Computed values

[RPBE] H₂S on O-precovered Pt(111) (quarter monolayer, fcc hollows, 2×2 periodicity), coverage 0.94 per nm², intact: shortest adsorbate–surface S–Pt distance = 2.37 Å